{"compound": "OsMn3N", "space_group": "Pm-3m, No. 221", "method": "r²SCAN", "D_calc [g/cm^3]": 10.27, "cohesion energy [eV per atom]": 4.75, "density of states at the Fermi level [per eV per atom]": 0.66}
{"compound": "Cd4NaSb3", "space_group": "R-3m, No. 166", "method": "r²SCAN", "shear modulus μ [GPa]": 15, "Young's modulus E [GPa]": 39}
{"compound": "TbHCl2", "space_group": "P63/mmc", "method": "rev-vdW-DF2", "remark": "4f moments left out", "net magnetization [μ_B/atom]": 0.0}
{"compound": "LuMn5Bi6", "space_group": "P-31m", "method": "r²SCAN", "net magnetization [μ_B/atom]": 1.7}
{"compound": "SnSiTe3", "space_group": "P-31m", "method": "r2SCAN+rVV10", "D_calc [g/cm^3]": 5.59, "energy relative to the most stable decomposition products [meV/atom]": -29, "cohesion energy [eV per atom]": 3.35, "density of states at the Fermi level [per eV per atom]": 0.40}
{"compound": "PbTl2CsCl5", "space_group": "Cc, No. 9", "system": "spin-paired calculation", "method": "PBE", "D_calc [g/cm^3]": 4.52, "cohesion energy [eV per atom]": 2.94}
{"compound": "CsH4", "space_group": "P63/m", "method": "r²SCAN", "ΔEf [eV per atom]": -0.1}
{"compound": "IrTa2B2", "space_group": "Pnnm, No. 58", "system": "spin-paired calculation", "method": "PBE", "D_calc [g/cm^3]": 15.90, "cohesion energy [eV per atom]": 7.94, "density of states at the Fermi level [per eV per atom]": 0.41}
{"compound": "Ta3U2Si4", "space_group": "P2_1/c, No. 14", "method": "PBE", "calculated Eg [eV]": 0.0}
{"compound": "BiLiTe2", "space_group": "R-3m, No. 166", "method": "HSE06", "calculated Eg [eV]": 1.6}
{"compound": "Ag4Cs3Te6", "space_group": "P4/mmm, No. 123", "system": "spin-paired calculation", "method": "r2SCAN+rVV10", "ΔEf [eV per atom]": -0.6}
{"compound": "WVFeO7", "space_group": "P-1, No. 2", "method": "r2SCAN+U", "D_calc [g/cm^3]": 3.79}